Compound; Space group; Functional; Remark; Highest Γ-point phonon frequency [1/cm]
Pb4CdS4Te; #87; MACE-MPA-0 (machine-learned potential); without LO-TO splitting; 210